Computed values

At the DFT (PBEsol) level, Fe_Pt at the 60° 1/2⟨110⟩ dislocation in platinum (Pt) in Fm-3m, #225 (1/2⟨110⟩(111) slip system, dislocation line along ⟨110⟩, one defect every 8.3 Å along the dislocation) shows a distance from Fe to its nearest atom (at the core) of 2.66 Å, a Löwdin charge of Fe (at the core) of 0.62 e, a Hirshfeld moment of Fe (at the core) of 3.17 μB, a distance of its best site from the core's centre of 5.3 Å and an excess Voronoi volume of its best site in the clean core of -1.1 %.
At the ωB97M-V//r2SCAN+rVV10 level, the reaction La(HCOO)3* → La vacancy + La(HCOO)3(g) at a top La atom (originally bonded to 8 Cl) on (10-10) surface of LaCl3 (1.96 nm² surface cell) (remark: not checked against measurements) shows a desorption energy of the etch product of 5.48 eV.
At the r2SCAN meta-GGA level, N on O's site near the interface of amorphous HfO2 on amorphous InGa3Zn2O8 (1.5 Å into the amorphous InGa3Zn2O8 from interface 1, at a site bonded to 2 Ga + 1 Hf) (remark: one site in one model; the glass itself may hold the carrier; a nearby site is lower; a lower state of another sort isn't counted; includes a wider rearrangement of the stack; not converged with the cell's size; an unsure charge correction; its depth differs with its charge; the same calculation in HSE06 missed its lab check) shows a transition level above valence band of amorphous InGa3Zn2O8 (+4/+3) of 1.69 eV.
At the DLPNO-CCSD(T)/CBS//B3LYP-D4 plus ωB97M-V/SMD solvation level, the aqueous cleavage of the Si-O bond of Si(CH3)(OH)2-OSiH3 (a cluster model of a low-k organosilicate) by water (2 further explicit waters, in pure water, associative path) (remark: this method missed its lab check; the change with temperature is unreliable) shows a log10 of the Eyring rate per bond in s⁻¹ (80 °C, in pure water) of -7.7 and a log10 of the Eyring rate per bond in s⁻¹ (160 °C, in pure water) of -5.8.
At the transition-state theory on r2SCAN+rVV10 level, the etch step (*Ge)2(*GeH)GeH + NF2(g) → (*Ge)2(*GeH)Ge• + NHF2(g) (NF2• taking H) on dimerized Ge(100)-(2×1) with one terminal Ge-H bond per dimer atom (1.28 nm² surface cell) (remark: this method missed its lab check on barriers; semilocal DFT tends to lower or remove radicals' barriers) shows a log10 of the rate of crossing the barrier in s⁻¹ (from the gas at 1 Torr, per free site, 25 °C) of 0.4, a log10 of the rate of crossing the barrier in s⁻¹ (from the gas at 1 Torr, per free site, 250 °C) of 1.4, a log10 of the rate of crossing the barrier in s⁻¹ (from the gas at 1 Torr, per free site, 600 °C) of 2.1, a log10 of the rate constant of crossing the barrier in s⁻¹ (from the adsorbed state, 25 °C) of 8.0 and a log10 of the rate constant of crossing the barrier in s⁻¹ (from the adsorbed state, 250 °C) of 9.6.
According to HSE06 on r2SCAN+rVV10 geometries, planar-constrained hexagonal h-AlN with 16.7% of the cations replaced by Mg and 16.7% by Hf (lattice-matched in plane to wurtzite (0001), biaxially strained by -1%, one SQS supercell (Al32Mg8Hf8N48)) (remark: not checked against measurements) has a highest filled level relative to the wurtzite film's (aligned at the anions) of 0.90 eV and a lowest empty level relative to the wurtzite film's (aligned at the anions) of -0.61 eV.
According to r2SCAN meta-GGA, an In atom (with a share of the trapped electrons; neighbours O at 2.14, 2.16, 2.21 and 2.62 Å; nearest metal Zn at 2.65 Å; 3.39 Å from the defect) at interstitial H (charge -1; as a hydroxyl; nearest metals Zn at 2.4 Å, Zn at 2.6 Å, In at 2.7 Å, In at 2.8 Å and In at 2.8 Å) in amorphous indium zinc oxide with an atomic In:Zn ratio of 2:1 (remark: such values missed their lab check, which had only other elements; a learned potential made the glass; it may ionize in a larger cell; metals trap two of the electrons, and in HSE06 such forms are almost never as stable as charge +1) has a quadrupole coupling C_Q of ¹¹⁵In of -320 MHz and a field-gradient asymmetry η of 0.69.
According to r2SCAN meta-GGA, the La(Hf)–C(O) complex in ordered Hf0.5Zr0.5O2 in Pc, #7 (polar orthorhombic phase, alternating Hf/Zr (001) layers, charge state +1, O site coordinated by 2 Hf (2.12–2.24 Å) and 2 Zr (2.15–2.26 Å)) (remark: such values missed their lab check) has an initial-state O 1s binding-energy shift from the perfect crystal (one atom 3.2 Å from the defect's centre) of -0.21 eV, an initial-state O 1s binding-energy shift from the perfect crystal (one atom 3.3 Å from the defect's centre, the lower in value of 2 sorts there) of -0.20 eV, an initial-state O 1s binding-energy shift from the perfect crystal (one atom 3.3 Å from the defect's centre, the higher in value of 2 sorts there) of 0.17 eV, an initial-state O 1s binding-energy shift from the perfect crystal (one atom 3.8 Å from the defect's centre) of -0.12 eV, an initial-state O 1s binding-energy shift from the perfect crystal (one atom 4.3 Å from the defect's centre) of 0.24 eV and an initial-state O 1s binding-energy shift from the perfect crystal (one atom 4.4 Å from the defect's centre) of 0.34 eV.
According to r2SCAN meta-GGA, the Sb(Ge) defect in rutile germanium dioxide in P42/mnm, #136 (lowest-energy configuration for each charge state) (remark: not checked against measurements) has a relaxation volume (charge +1, Fermi level at the valence band top) of 6.7 Å³, a relaxation volume (charge +1, Fermi level at the conduction band bottom) of 14.9 Å³, a slope of the formation energy with tensile biaxial strain in the (001) plane (charge +1, Fermi level at the valence band top) of -101 meV/% and a slope of the formation energy with tensile strain under uniaxial stress along [100] (charge +1, Fermi level at the valence band top) of -27 meV/%.
At the HSE06 hybrid DFT level, the Sn(Si)–S(O) complex in quartz (silica) in P3221, #154 (lowest-energy configuration for each charge state) (remark: the supercell may bias an open shell's anisotropy; not checked against measurements) shows a lowest principal value of the elastic dipole (positive if it expands the crystal) (charge -1, Fermi level at the valence band top) of 5.9 eV, a middle principal value of the elastic dipole (positive if it expands the crystal) (charge -1, Fermi level at the valence band top) of 11.0 eV and a highest principal value of the elastic dipole (positive if it expands the crystal) (charge -1, Fermi level at the valence band top) of 13.9 eV.
At the RPBE//rev-vdW-DF2 level, Si(CH3)2(OC(CF3)(CHC(CF3)(O)))* → Si(CH3)(OC(CF3)(CHC(CF3)(O)))* + CH3* on the Cu(111) surface shows an activation barrier from the adsorbed reactant of 1.19 eV.
At the ωB97M-V//ωB97X-D3(BJ) level, the gas-phase dissociation MnEt(CO)4⁺ → Mn(CO)4⁺ + C2H5 (remark: not checked against measurements; far from the other functionals; the double hybrid and the other functionals disagree; a ground state's spin is unsure) shows a dissociation energy at 0 K of 1.69 eV.